DFT results

Calculations on Ga2SnTe in I-42d with DFT-PBEsol yield a volume per atom of 29.6 Å^3/atom.
With DFT-r2SCAN, we obtain for BaSr2ZnSi2O8 in P-3m1 (-1.5% biaxial strain in the (11-20) plane) a calculated band-gap energy of 5.46 eV.
Calculations on LaYTe2F2 in P2/m with DFT (LDA) yield a directional harmonic mean hole mass ⟨1/m_h*⟩⁻¹ of 0.336 m₀.
With SCAN, we obtain for YNiHgSi2 in I-4m2 a density of electronic states g(E) within roughly 0.2 eV on either side of the Fermi level of 0.236 states/eV per atom.